At the rVV10 level, InSeH (P1) shows a D_calc of 4.307 g cm⁻³, an avg. NN distance rNN of 2.048 Å, a lattice parameter a of 4.095 Å, a lattice parameter b of 4.099 Å, a unit-cell parameter c of 10.32 Å and an average In-site bond length (4 nearest neighbors) of 2.731 Å.

According to DFT (r2SCAN), IrNiSn4 (P4/mmm) has a D_calc of 9.690 g cm⁻³, an avg. NN distance rNN of 2.709 Å, a lattice parameter a of 4.458 Å, a unit-cell parameter c of 6.258 Å and an average Ir-site bond length (8 nearest neighbors) of 2.745 Å.

According to DFT (r2SCAN), In2ZnZrN4 (indium zinc zirconium nitride) (Pm, No. 6) has a D_calc of 6.254 g cm⁻³, an avg. NN distance rNN of 2.071 Å, a lattice parameter a of 5.584 Å, a lattice parameter b of 3.525 Å, a unit-cell parameter c of 5.966 Å and a β angle of the conventional unit cell of 90.54 degrees.

According to DFT (r2SCAN), ordered Ba0.75Ca0.25Se (Cmmm, No. 65) has a D_calc of 4.675 g cm⁻³, an avg. NN distance rNN of 3.186 Å, a lattice parameter a of 9.176 Å, a lattice parameter b of 12.96 Å, a unit-cell parameter c of 4.586 Å and an average Se-site bond length (6 nearest neighbors) of 3.245 Å.

According to DFT (r2SCAN), intermetallic NbNiCuAl (F-43m, No. 216) has a D_calc of 7.439 g cm⁻³, an avg. NN distance rNN of 2.599 Å, a lattice parameter a of 6.002 Å and an average Ni-site bond length (8 nearest neighbors) of 2.599 Å.

In experiments on CoGe (Ni3Sn4 type, C2/m), the density is 8.24 g/cm³ (pycnometric). At the DFT (r2SCAN) level, cobalt monogermanide (P6/mmm, No. 191) shows a D_calc of 8.113 g cm⁻³, an avg. NN distance rNN of 2.402 Å, a lattice parameter a of 4.929 Å, a unit-cell parameter c of 3.839 Å and an average Co-site bond length (10 nearest neighbors) of 2.435 Å.

According to DFT (r2SCAN), TiNbSnC (titanium niobium tin carbide) (P6_3mc, No. 186) has a D_calc of 7.384 g cm⁻³, an avg. NN distance rNN of 2.357 Å, a lattice parameter a of 3.179 Å, a unit-cell parameter c of 13.95 Å and an average Sn-site bond length (12 nearest neighbors) of 3.070 Å.

According to hybrid DFT (HSE06), Ag1 Ba1 Cu1 S3 Se1 Sn1 (P1, No. 1) has a D_calc of 4.854 g cm⁻³, an avg. NN distance rNN of 2.472 Å, a lattice parameter a of 6.374 Å, a lattice parameter b of 6.470 Å, a unit-cell parameter c of 6.500 Å and a mean Ag–neighbor distance (5 nearest neighbors) of 2.852 Å.

According to DFT (r2SCAN), Mg5CdO6 (magnesium cadmium oxide) (P-3m1, No. 164) has a D_calc of 4.605 g cm⁻³, an avg. NN distance rNN of 2.130 Å, a lattice parameter a of 3.024 Å, a unit-cell parameter c of 15.02 Å and an average Cd-site bond length (6 nearest neighbors) of 2.315 Å.

At the r2SCAN+D3(BJ) level, NbCdI4 (niobium cadmium iodide) (C2/m, No. 12) (remark: doubtful: the cells may be in different spin or electronic states, so their differences needn't come from the stated change) shows a D_calc of 5.852 g cm⁻³, an avg. NN distance rNN of 2.859 Å and an average Nb-site bond length (6 nearest neighbors) of 2.846 Å.

At the hybrid DFT (HSE06) level, H2 Li1 O3 P1 S1 (Cm, No. 8) shows a D_calc of 2.015 g cm⁻³, an avg. NN distance rNN of 1.385 Å, a unit-cell parameter c of 5.574 Å, a β angle of the conventional unit cell of 116.3 degrees and an average Li-site bond length (5 nearest neighbors) of 2.353 Å.

According to DFT (r2SCAN), SrNbO3 (P4/mbm) has a D_calc of 5.796 g cm⁻³, an avg. NN distance rNN of 2.158 Å, a lattice parameter a of 5.686 Å, a unit-cell parameter c of 4.050 Å and a shortest Nb nearest-neighbor distance of 2.025 Å.

At the DFT (r2SCAN) level, Zr3AlC (zirconium aluminum carbide) (Pm-3m, No. 221) shows a D_calc of 5.627 g cm⁻³, an avg. NN distance rNN of 2.447 Å, a lattice parameter a of 4.519 Å and an average Zr-site bond length (2 nearest neighbors) of 2.259 Å.

According to DFT (r2SCAN), TiAl5Mo3Ni3 (Cmm2) has a D_calc of 6.562 g cm⁻³, an avg. NN distance rNN of 2.531 Å, a lattice parameter a of 3.979 Å, a lattice parameter b of 11.85 Å, a unit-cell parameter c of 6.943 Å and a mean Ti–neighbor distance (14 nearest neighbors) of 2.823 Å.

As measured, TiSe2 (hexagonal, P-3m1) has a density of 5.26 g/cm³. At the DFT (r2SCAN) level, titanium diselenide (Fd-3m, No. 227) shows a D_calc of 5.046 g cm⁻³, an avg. NN distance rNN of 2.560 Å, a lattice parameter a of 10.27 Å and an average Se-site bond length (3 nearest neighbors) of 2.560 Å.

According to DFT (r2SCAN), lithium thioantimonate (P-43m, No. 215) has a D_calc of 2.596 g cm⁻³, an avg. NN distance rNN of 2.384 Å, a lattice parameter a of 5.575 Å and an average Li-site bond length (4 nearest neighbors) of 2.434 Å.